Q: What does r²SCAN give for AuFe6Pd5 (space group #71)?
A: The states at Fermi level with spin-orbit coupling is 0.59 per eV per atom.

Q: What does r²SCAN give for IrNa2NiO4 (space group #10)?
A: The mean spins with what they induce (Ni) is 1.83 μB and the mean spins with what they induce (Ir) is 0.72 μB.

Task: estimate the r²SCAN result for TiW3 (space group #123).
Answer: elastic constant (C11) 354 GPa, elastic constant (C12) 209 GPa, elastic constant (C13) 212 GPa, elastic constant (C33) 372 GPa, elastic constant (C44) 67.4 GPa and elastic constant (C66) 95.9 GPa

Q: What does r²SCAN give for InMnNb6 (space group #200)?
A: The formation energy is -0.04 eV/atom.